Simulation summary

We ran RPBE at r2SCAN's lattice on Al(Zr) in monoclinic ZrO2 in P21/c (defect charge -1, C1 point symmetry) and found that its interatomic distance d_Al–O from the defect Al, averaged over 2 adjacent O atoms is 1.912 Å. We ran RPBE on r2SCAN+rVV10 geometries on a w-GaN(0001) capacitor with VO2-terminated SrVO3(001) electrodes under short-circuit boundary conditions (8 cation layers in the film, cubic perovskite-type SrVO3 strained to the film's in-plane lattice, sharp-interface monodomain model) (remark: the same calculation in HSE06 missed its lab check; an electrode reconstructed; sensitive to spin; a band edge is near the Fermi level in r2SCAN+rVV10, so carriers may spill into the film; in GaN, electron barriers came out too high and hole barriers too low) and found that its electron injection barrier at the electrode from which the polarization points away is 1.28 eV, its electron Schottky barrier height with polarization pointing toward the interface is -0.21 eV, its φ_Bp at the interface where P points from the electrode into the film is 0.74 eV and its hole barrier height for polarization directed toward the interface is 2.24 eV. When a free-standing [2-1-10] nanowire (d = 0.74 nm) of Cu2Al3 in P-3m1 (wire stoichiometry Al7Cu5, 12 atoms in the 1D unit cell, temperature 300 K, axial current flow) is calculated with DFT-r2SCAN (remark: not checked against measurements; partly reconstructed from the ideal cut), the ballistic conductance at -0.2 eV relative to the Fermi level is 4.04 G₀, the ballistic conductance at -0.1 eV relative to the Fermi level is 4.12 G₀, the ballistic conductance at +0.1 eV relative to the Fermi level is 5.96 G₀ and the ballistic conductance at +0.2 eV relative to the Fermi level is 5.68 G₀. We ran HSE06 ΔSCF on r2SCAN geometries on Si on Hf's site next to interstitial H in HfSiO4 in I41/amd (charge -1, atom: O with 2 Si at 1.66 to 1.67 Å and 1 Hf at 2.30 Å, 1.7 Å from the defect) (remark: such values missed their lab check) and found that its O 1s core-electron binding energy shift (ΔCEBE) relative to the pristine lattice is 1.22 eV. When a single Rh interstitial in amorphous SiO2 containing one OH group for every six Si atoms (total charge +3, E_F halfway between the band edges, sample mean over cells with the metal at each cell's lowest-energy site) is calculated with r2SCAN+rVV10 on r2SCAN geometries (remark: not checked against measurements; the glass is a bond-switching model), the solution energy with bulk rhodium as the reference state is 9.48 eV and the solution energy relative to an isolated Rh atom is 3.69 eV. When Li diffusing by the vacancy mechanism in W in Pm-3n (replacing tungsten, with a tungsten-site vacancy as its partner) is calculated with optB86b-vdW on r2SCAN geometries (remark: not checked against measurements), the energy barrier for migration parallel to [010] is 2.39 eV, the upper bound on the migration barrier for three-dimensional diffusion is 2.42 eV, the E_saddle,max (solute hops) − E_min (solute–vacancy pair) is 1.98 eV and the solute–vacancy binding energy (positive = attractive) is 0.15 eV. We ran HISS on the N(i)–S(C) pair in 4H-SiC (C(h) site, total magnetization 1 μ_B (q = 0) and 0 μ_B (q = -1), metastable structure at q = -1) (remark: one charge is never the lowest (negative U); such values missed their lab check) and found that its E_opt (vertical), electron photoionization to the conduction band from charge -1 is 0.62 eV and its photon energy of vertical emission on hole capture at charge -1, if radiative is 3.06 eV. When the band of the Si-O stretch of OH bonded to Si (mixed with the motion of the slab's own bonds; the lower in wavenumber of 2 such; 2 modes per cell) at the reacting site after the step O-H* + SiH3(NiPr2) → O-SiH3* + HNiPr2 on a-SiO2 surface at a coverage of 4.1 OH/nm² (computational cell 1.5 nm² in area) is calculated with rev-vdW-DF2 (remark: one small patch, and a learned potential made the glass; the product may have lower forms), the mean bond distance of the stretching bonds is 1.642 Å. When GeTe in R3m (polar rhombohedral phase, (11-20)[-1101] shear, remaining stresses relaxed) is calculated with DFT-r2SCAN (remark: the structure may change to another form before the highest stress), the length of the most stretched Ge–Te bond at 12.2% shear strain is 3.842 Å and the length of the most stretched Ge–Te bond at 14% shear strain is 3.951 Å. We ran r2SCAN+rVV10 on monoclinic (P21/c) HfO2 with Se on 3.12% of the anion sites (stress-free, Hf32O62Se2 cell) and found that its mean static dielectric constant at fixed strain is 19.0, its minimum principal static dielectric constant (clamped, constant strain) is 15.7, its intermediate principal static dielectric constant at constant strain is 19.4 and its largest principal static dielectric constant at fixed strain is 21.9. We ran DFT-PBEsol on LiF in Fm-3m and found that its a is 4.008 Å. Experimentally, it has a = 4.03 Å (rock-salt). We ran harmonic transition-state theory on RPBE//rev-vdW-DF2 on the reaction CHCHCH* → CHCHC* + H* on Al/Cu-terminated θ-CuAl2(101) (remark: the surface itself rearranges) and found that its log₁₀ of the forward rate constant k_f (s⁻¹) at 200 °C is -0.4, its log₁₀ of the forward rate constant k_f (s⁻¹) at 300 °C is 2.0, its log₁₀ of the forward rate constant k_f (s⁻¹) at 400 °C is 3.7 and its lg(k_rev/s⁻¹) at 300 °C, site-normalised, unit coverages is 4.4. We ran PBEsol ΔSCF on r2SCAN+rVV10 geometries on a C atom (bonded to 3 H and N; one of 6 alike) of intact adsorbed HfCp(NMe2)3 on bare Cu2O (111) substrate (surface coverage 0.81 nm⁻²) (remark: not checked against measurements; another termination may be more stable; the surface is metastable, as it has a lower form; partly dissociated, with a bond stretched by over 18%) and found that its C 1s core-level shift (CLS) from the C site with 3 H and one N as bonded neighbors in gas-phase Hf(C5H5)(NMe2)3 is -0.55 eV. We ran r2SCAN-D4/SMD//B3LYP-D4 with no outer waters and a literature proton hydration energy on H⁺ release on reaction of aqueous [TaO(C2H4NO2)(OH)3]⁻ with H2O to form [TaO(C2H4NO2)(OH)4]²⁻ (ligand, in any protonation state: glycinate) (remark: the same calculation in ωB97M-V/SMD missed its lab check; the method's mean absolute error on like measurements is 4.0 log units) and found that its −log₁₀ K_a (T = 25 °C) is 16.1. We ran DFT-HSE06 on a Ge atom (bonded to 4 Si at 2.41 to 2.62 Å; 3.5 Å from the defect's centre; 6.4 Å into the Si0.75Ge0.25 from the other interface) at a Ge vacancy (charge -2; 7.6 Å into the Si0.75Ge0.25 from the interface) in a stack of fully strained Si0.75Ge0.25 epilayer on (001)-oriented silicon (remark: one small model of the interface) and found that its IAO partial charge on Ge in the ground state is -0.17 e. When the reaction CF3C(O)CC(CF3)O* → CF2C(O)CC(CF3)O* + F* on Al/Cu-terminated η2-CuAl(001) (axes b < c < a) is calculated with RPBE//rev-vdW-DF2, the transition-state energy relative to the adsorbed reactant is 0.38 eV. We ran r2SCAN+rVV10 on lithium and titanium co-doped zinc blende AlN, 8.33 at.% Li and 16.7 at.% Ti on the cation sublattice (stress-free, Al36Ti8Li4N48 SQS supercell, one configuration) (remark: not checked against measurements) and found that its lattice constant a is 4.418 Å. We ran DFT-r2SCAN on a Zn atom (bonded to 4 O; 3.60 Å from the defect) at interstitial H (charge -1; as H on metal; nearest metals Zn at 1.7 Å, Zn at 1.7 Å, Ga at 2.9 Å, Zn at 3.2 Å and Zn at 3.2 Å) in amorphous Ga-Zn-O with Ga:Zn = 1:5 (remark: not checked against measurements; a learned potential made the glass; usually not the lowest form at this charge; without the cell's charged background, about 0.2 eV higher per unit of positive charge; with the core hole its sign may differ) and found that its initial-state Zn 1s core-level shift (CLS) from the mean Zn binding energy in the defect-free film is -0.57 eV and its initial-state chemical shift of the Zn 1s XPS binding energy from the same atom's defect-free value is -0.02 eV. When thermal ALD of CoSi2 on Si-terminated CoSi2(111) using CoH(PF3)4 and then SiH2Cl2 (doses: 10 Pa for 2 s then 100 Pa for 10 s, with 5 s purges) is calculated with a mean-field microkinetic model on rev-vdW-DF2 (worse than guessing on published processes) (remark: this model missed its lab check; growth from the precursor alone may be false; some by-products' volatility is assumed; no growth of CoSi2; that may be false, as this functional puts deposition too far uphill), the net per-cycle Co growth at 400 °C is 0.065 atoms/nm² and the net per-cycle Si growth at 400 °C is 0.13 atoms/nm². When a free-standing 1.21 nm diameter [110] nanowire of OsAl in Pm-3m (36 atoms per repeat, as Al18Os18) is calculated with RPBE on rescaled r2SCAN geometries (remark: this method missed its lab check on elements' work functions), the work function is 4.40 eV. We ran r2SCAN on HSE06 geometries on the Zn(In)–Si(In) pair in bixbyite In2O3 (charge +1, spin 1/2, on the In site with 6 O at a mean 2.19 Å and the In site with 6 O at a mean 2.19 Å, about C1 symmetry, nucleus: In with 6 O at 2.10 to 2.29 Å, 2.2 Å from the atom with the most spin) (remark: a lower, rearranged state exists) and found that its C_Q(¹¹⁵In) is 127 MHz and its N↑ − N↓ in the atom's Voronoi cell is -0.003 electrons. When Ir_i in amorphous CaMgSi2O6 (averaged over the lowest-energy site in each cell) is calculated with DD-PBE0 on r2SCAN geometries (remark: not checked against measurements; a learned potential made the glass), the ε(3+/2+) − E_v is 3.68 eV, the ε(2+/+) − E_v is 4.06 eV, the ε(+/0) − E_v is 4.73 eV and the ε(0/−) − E_v is 4.77 eV. We ran r2SCAN-D4/SMD//B3LYP-D4 on Ge–O rupture in Ge(GeH3)(OH)2–OGeH3 by HF in aqueous medium (cluster model, native GeOx) (associative pathway, 3 additional explicit waters, etchant concentration 1 mol/L) (remark: this method missed its lab check) and found that its ΔG‡(25 °C, largest rise from reactants or any earlier minimum) is 52.6 kJ mol⁻¹ and its decadic logarithm of the Eyring–Polanyi rate per bond in s⁻¹ at 25 °C with etchant at 1 mol dm⁻³ is 3.6. When a Ge dangling bond (backed by three Ge) near the interface of Al2O3 on Ge(001) (0.7 Å into the Ge from interface 1, the upper (001) face of Ge against Al2O3, total charge 0, reaction: Ge-H → H in one of that atom's back bonds) is calculated with HSE06 + transition-state theory with a kT/h prefactor (remark: one path at one site in one model; a route with other bond changes is lower; not checked against measurements), the log10 k_f (k_f in s⁻¹, ZPE-corrected) at 125 °C is -0.5, the log10 k_f (k_f in s⁻¹, ZPE-corrected) at 400 °C is 5.2, the log10 k_−1 (k_−1 in s⁻¹, reverse step, ZPE-corrected) at 125 °C is 6.5 and the log10 k_−1 (k_−1 in s⁻¹, reverse step, ZPE-corrected) at 400 °C is 9.3. When the dissociation of adsorbed CF4 into adsorbed CF3 and F on Ir(100) is calculated with optB88-vdW//rev-vdW-DF2 (remark: not checked against measurements), the energy change of the surface reaction, each species adsorbed on its own is -0.49 eV. When the AlN(10-10) surface carrying 13.0 adsorbed chlorine atoms per nm², with no adsorbates beforehand (periodic surface cell, 0.93 nm² in area) is calculated with r2SCAN+rVV10 (remark: a rebuilt layer, which a real surface needn't reach; from a provisional projection), the initial-state average ICOHP of the back bonds to N left unbroken, for surface Al that gains 1 added Cl neighbors is -6.03 eV and the ICOHP_avg,after of retained Al–N back bonds for surface Al coordinated by 1 added Cl is -5.54 eV. When Cd(i) in TiN in Fm-3m is calculated with PBEsol on r2SCAN geometries (remark: not checked against measurements; it pushes an atom of Ti off its site), the E_sol(Cd) vs. bulk Cd is 14.24 eV. We ran optB86b-vdW on r2SCAN geometries on In(Al) in Ru2Al3 in I4/mmm (most favorable crystallographically distinct site) (remark: not checked against measurements) and found that its defect formation energy of dissolved In, chemical potentials fixed by bulk In and bulk Al is 1.65 eV. When Ti on Al's site in InAl3P4 in P-43m (an ordered alloy) is calculated with DFT-HSE06 (remark: less sure for a partly filled d or f shell; the host's gap may be too narrow; this method missed its lab check), the ε(+/0) − E_v is 0.80 eV, the E_c − ε(+/0) is 1.60 eV, the ε(0/−) − E_v is 1.99 eV and the E_c − ε(0/−) is 0.42 eV. We ran DFT-HSE06 on Au(Sn) in rutile SnO2 (charge -1, spin 1, about D2h symmetry, nucleus: O with 3 Sn at 2.04 to 2.08 Å, 4.7 Å from the atom with the most spin, mean of 2 alike) (remark: the ground state is unsure) and found that its ¹⁷O principal hyperfine coupling constant (smallest in magnitude) is -6.53 MHz, its principal component of A(¹⁷O) with the second-largest magnitude is -6.58 MHz, its largest-magnitude principal value of the ¹⁷O hyperfine tensor is -9.85 MHz and its core contribution to the ¹⁷O Fermi contact term is 0.68 MHz. When an ordered monolayer of the carboxylic acid C8H8O2 (R-COOH → RCOO* + ½ H2, R = benzyl) on uncoated NiAl(110) substrate (molecular coverage 4.33 nm⁻², 2 per periodic cell) is calculated with rev-vdW-DF2 (remark: this kind of calculation missed its lab check; such changes were mostly too negative), the work-function modification Δϕ due to the coating is -1.62 eV. When the Σ3 (111)[1-10] symmetric tilt grain boundary in CsCl-type RhAl (pulled along its normal at 0 K with the lateral lattice held, 28-site bicrystal 4.2 Å across at its narrowest with boundaries 12 Å apart, 450 eV cutoff) is calculated with RPBE (remark: not checked against measurements; usually a few % past an instability), the ideal tensile strength (ITS, max. normal stress) is 17.4 GPa.